| Formula | Symmetry | System | Functional | Ionization energy [eV] |
|---|---|---|---|---|
| beta-Si3N4(0001) surface | P63/m | 4.4 Å film | HSE06 hybrid DFT | 6.6 |
| Zn5SSe2Te2 | R3m | (11-20) surface, 8.3 Å film | GGA-PBE | 5.5 |
| MgZn2O3(100) surface | C2 | 9.7 Å film | GGA-PBE | 5.6 |
| Pb4SnS4Se(100) surface | I4mm | 6.4 Å film | HSEsol | 4.8 |